Computed values

DFT-LDA predicts that GeSi5C6 in #156 (under uniaxial strain of +3% in the [11-20] direction, other dimensions fixed) has a mh* (harmonic average over directions) of 0.589 m₀, a strain energy of 13.65 meV/atom and a uniaxial stress σ (positive in tension) of 13.57 GPa.

DFT (PBE) gives Zn2ScAl3O8 in R-3m a mh* (harmonic average over directions) of 1.391 m₀.

DFT (PBE) gives GeSi2 in C2/m (-1.5% uniaxial strain along [100]) a mh* (harmonic average over directions) of 0.188 m₀, a strain energy of 2.116 meV/atom and a uniaxial stress σ (positive in tension) of -2.112 GPa.

DFT (PBE) gives Pb3Sn2Se2Te3 in I4mm (+3% uniaxial strain along [110], other dimensions held) a mh* (harmonic average over directions) of 0.186 m₀, a strain energy of 8.493 meV/atom and a uniaxial stress σ (positive in tension) of 2.621 GPa.

DFT-LDA gives 10H-ZnS (under biaxial strain of +1.6% in the (0001) plane, other dimensions fixed) a mh* (harmonic average over directions) of 0.357 m₀. Measurements on unstrained ZnS (phase not stated) find a hole mass of 0.57 m_e (average weighted mass).

AM05+U gives CuAlTi2O6 in #146 ((0001) in-plane biaxial strain of -0.75%) (remark: doubtful) a mh* (harmonic average over directions) of 4.661 m₀.

DFT (PBE) gives NaPSe2 in #12 a mh* (harmonic average over directions) of 1.498 m₀.

GLLB-SC predicts that half-Heusler TaFeSb in F-43m (-1% biaxial strain in the (001) plane) has a mh* (harmonic average over directions) of 0.963 m₀.

WC gives delafossite CuGaO2 in #166 (remark: doubtful) a mh* (harmonic average over directions) of 1.039 m₀.

rev-vdW-DF2 predicts that SrZrO3 in #74 (remark: doubtful) has a mh* (harmonic average over directions) of 2.228 m₀.

DFT (PBEsol) gives YNbO4 in #115 (remark: doubtful) a mh* (harmonic average over directions) of 1.374 m₀.

DFT (PBE) gives Ga2Al3P3As2 in #160 ((0001) in-plane biaxial strain of +0.75%) a mh* (harmonic average over directions) of 0.226 m₀, a strain energy of 1.199 meV/atom and an average in-plane stress (tensile positive) of 1.234 GPa.

DFT (r2SCAN) predicts that BaPbZr2O6 in #8 (remark: doubtful) has a mh* (harmonic average over directions) of 1.669 m₀.

DFT (PBEsol) predicts that TiSi6C7 in R3m (-1.5% biaxial strain in the (0001) plane) has a mh* (harmonic average over directions) of 0.824 m₀, a strain energy of 8.419 meV/atom and an average in-plane stress (tensile positive) of -8.562 GPa.

DFT (PBE) predicts that MgPbSSe in #160 has a mh* (harmonic average over directions) of 0.297 m₀.

r2SCAN+rVV10 predicts that PbO in #64 (remark: doubtful) has a mh* (harmonic average over directions) of 1.918 m₀.